Compound, System, Method, Remark, Result
GaN(0001)-(2×2):H with N adatoms, "neutral Be atom on Ga's site, slab model with a 1.05 nm² lateral cell", rev-vdW-DF2//r²SCAN+rVV10, r2SCAN+rVV10 missed its lab check; includes a rearrangement of the surface; may include the trapping of the dopant's carrier; the polar slab has an unscreened field, segregation energy from the fifth atomic layer to the top atomic layer (a site that bears an adatom) (negative if favourable) -0.36 eV; total-energy difference E3 − E5 for segregation from the fifth to the third atomic layer -0.39 eV
clean InN(0001)-2×2 with In adatoms, "neutral Ga atom on In's site, 1.30 nm² cell", rev-vdW-DF2//r²SCAN+rVV10, r2SCAN+rVV10 missed its lab check, segregation energy from the fifth atomic layer to the top atomic layer (a site that bears an adatom) (negative if favourable) 0.08 eV